Computed values

With HSE06 hybrid DFT, we obtain for GdZn3N3 (space group P63/mmc) a theoretical least direct gap of 1.80 eV.